We ran r2SCAN on a (100)-oriented film of As2 Hf1 Ni1 (thickness ≈ 10 Å, indices referred to the ordered cell, P substituted for the outermost As) and found that its mean density of states in a window of roughly ±0.2 eV centred on EF is 0.694 states/eV per atom.

We ran PBEsol on the H_i^0 defect in Al8 Fe4 U1 (C2/m, #12) (26-atom supercell) (remark: doubtful: the result may have an error that comes from the set-up or the analysis) and found that its maximum site-projected spin moment is 1.341 Bohr magnetons.

When Ga substituting for Si in MgSiO3 post-perovskite (Cmcm) (1 in 6) is calculated with r2SCAN, the total magnetization of the cell is 1 Bohr magnetons and the maximum site-projected spin moment is 0.106 Bohr magnetons.

When the Bi_Mo defect in Mo2GaC MAX phase (1 of 16 replaced) is calculated with HSE12, the mean density of states in a window of roughly ±0.4 eV centred on EF is 0.395 states/eV per atom.

We ran BEEF-vdW on B1 Pd6 Si1 Sr2 (C2/m, #12) and found that its mean density of states in a window of roughly ±0.4 eV centred on EF is 0.412 states/eV per atom.

When Al1 Mo1 Ta1 W1 (I4/mmm, #139) is calculated with HSE06, the mean density of states in a window of roughly ±0.4 eV centred on EF is 0.620 states/eV per atom, the highest zone-center phonon frequency of the computed cell is 325.9 1/cm and the excess enthalpy over a mechanical mixture of P4/mmm Ta2WAl and P4/mmm Mo2WAl is 62.47 meV/atom.

When the V_Ta^0 defect (4-fold site) in Ga1 Si2 Ta5 (I4/mcm, #140) (32-atom supercell) is calculated with HSE06, the mean density of states in a window of roughly ±0.4 eV centred on EF is 0.284 states/eV per atom.

We ran r²SCAN+SOC on Au2 Ca2 Ga2 Mg3 Zn1 (C2, #5) and found that its atomic volume is 20.7 Å³/atom.

When Pb4GeSe5 (I4) is calculated with r2SCAN, the directionally averaged hole effective mass (harmonic mean) is 0.230 m_e.

We ran PBEsol on an ordered SrSe0.8Te0.2(100) slab (I4/m, #87) (thickness t = 19.9 Å) and found that its E_vac − E_CBM is 2.62 eV.

We ran PBEsol on the Zn_Ni defect (site 1 of 6) in Co5 Ni6 Pt3 (P3m1, #156) (5.56% Zn substitution) and found that its mean density of states in a window of roughly ±0.4 eV centred on EF is 1.188 states/eV per atom, its spin polarization near the Fermi level is -61.26 %, its total magnetization of the cell is 38.66 Bohr magnetons and its maximum site-projected spin moment is 1.853 Bohr magnetons.

We ran SevenNet-0 (machine-learned potential) on Co5 Pd3 (Amm2, #38) and found that its atomic volume is 12.9 Å³/atom.

We ran HSE06 on the Co_Ni defect in Ba6 Cu1 Ni1 (P-31c, #163) (1 of 4 replaced) and found that its substitution energy E_sub is 1.59 eV.

When the V_Al^0 defect in Al1 Ir7 (Fm-3m, #225) (32-atom supercell) is calculated with r2SCAN, the average outward displacement of the defect's nearest neighbors is -0.025 angstrom and the largest displacement magnitude among host-lattice atoms is 0.025 angstrom.

We ran PET-MAD-S 1.6 (machine-learned potential) on the Ge_P defect (site 1 of 4) in ordered AlP0.625Sb0.375 (Amm2, #38) (1 of 20 replaced) and found that its substitution energy E_sub is 1.74 eV.

When a Br4 Cl2 Pd1 Rb2(101) slab (I4/mmm, #139) (thickness t = 5.9 Å) is calculated with rev-vdW-DF2 (remark: doubtful: it includes the strain energy of another functional's geometry), the surface energy per unit area is 0.16 J/m2.

When an As1 Au1 Te4(010) slab (C2/m, #12) (thickness t = 6.3 Å) is calculated with r²SCAN+SOC (remark: doubtful: it includes the strain energy of another functional's geometry), the surface energy per unit area is 0.22 J/m2.

We ran PBEsol on an In3 Te1(110) slab (Pnma, #62) (thickness t = 8.8 Å) and found that its surface energy per unit area is 0.33 J/m2.

When an As1 P2 Ta3(11-20) slab (P-6m2, #187) (thickness t = 9.9 Å) is calculated with LDA, the E_vac − EF is 4.56 eV.

When the V_Au^0 defect in Au1 Cr1 Se4 (P2/m, #10) (24-atom supercell) is calculated with WC (remark: doubtful), the total magnetization of the cell is 0.001 Bohr magnetons and the maximum site-projected spin moment is 3.156 Bohr magnetons.

We ran HISS on O2 Pu2 S1 (P-3m1, #164) and found that its maximum site-projected spin moment is 4.336 Bohr magnetons.

We ran PBEsol on the V_Mg^0 defect in Mg1 N1 Sc3 (Pm-3m, #221) (35-atom cell, chemical potentials of the pure elements) and found that its formation energy is 2.08 eV.

We ran r2SCAN on the N_C defect in C1 V3 Zr3 (Fd-3m, #227) (1 of 4 replaced) and found that its mean density of states in a window of roughly ±0.4 eV centred on EF is 1.202 states/eV per atom.

We ran r²SCAN+rVV10 on the (010) surface of HPbOI (Pnma) (6.3 Å film) and found that its E_vac − E_CBM is 2.38 eV.